DFT results

Within RPBE on rescaled r2SCAN geometries, an isolated [0001] wire in vacuum, 1.07 nm in diameter, of hexagonal TaN (tantalum nitride) (No. 187) (periodic Ta12N12 cell of 24 atoms, competing spin-polarized solution, site moments reaching 0.3 μ_B and adding up to 0 μ_B per cell) (remark: functionals differ widely on its moments) is found to have a relative energy per 24-atom cell (above its spin state with moments of up to 0.08 μB that sum to 0 μB) of 0.007 eV.